DFT results

1. underdense amorphous InGaZnO$_4$ of density 5.24 g/cm³, In atom (bonded to 5 O; to 6 O without the defect; 2.65 Å from the defect) at an O vacancy (charge +2; the missing O was bonded to 3 In and 1 Zn; nearest metals In at 2.4 Å, In at 2.6 Å, Zn at 2.8 Å, In at 3.2 Å and Zn at 3.3 Å): DFT-r2SCAN (remark: not checked against measurements; a learned potential made the glass; includes a lasting rearrangement of the glass; without the cell's charged background, about 0.2 eV higher per unit of positive charge; with the core hole its sign may differ) initial-state In 1s core-level shift (CLS) from the mean In binding energy in the defect-free film -0.64 eV, initial-state ΔBE(In 1s) vs. the same atom without the defect -0.18 eV